Ni2Ge (P63/mmc) was studied in DFT (r2SCAN), where its C11 equals 301 GPa, its C12 equals 219 GPa, its C13 equals 111 GPa, its C33 equals 312 GPa and its C44 equals 40.6 GPa.
ScHfAu (P4mm) was studied in DFT (r2SCAN), where its calculated band gap E_g equals 0.00 eV.
Within DFT (r2SCAN), Y6PSe5 (C2/m) is found to have a (ρλ)_max (worst transport axis) of 31.7 ×10⁻¹⁶ Ω m².
Yb4Ru7Sb6 (Im-3m) was studied in DFT (r2SCAN), where its modulus of rigidity equals 82.2 GPa, its E equals 205 GPa, its Poisson's ratio σ equals 0.25, its mass density equals 10.9 g/cm^3, its inverse volume compressibility equals 136 GPa and its universal anisotropy factor A_U equals 0.01.